DFT results

We ran r2SCAN on As substituting for Cu in orthorhombic Cu₂ZnSiSe₄ (1 in 8) and found that its cell parameter a is 7.750 angstrom, its lattice constant b is 6.903 angstrom, its unit-cell parameter c is 6.508 angstrom and its relative variation of the volume per atom is 2.971 %.